compound & system & functional & remark & estimated final outward KE of escaped SO2 following a recoil of 2.528 eV [eV] & estimated final outward KE of escaped SO2 following a recoil of 2.695 eV [eV] & estimated final outward KE of escaped SO2 following a recoil of 3.148 eV [eV] & estimated final outward KE of escaped SO2 following a recoil of 5.246 eV [eV] \\
\hline
monolayer of MoS2, then modified (S replaced by 2 O: 2.9 per nm²) & recoil ejection of SO from the surface, kick along the outward normal to the group SO as a whole, which has 2 S-O bonds to the surface and whose S lies 0.87 Å below the highest atom, 1.40 nm² cell at 0 K & r²SCAN molecular dynamics & not checked against measurements & 0.24 & 0.47 & 0.53 & 2.45 \\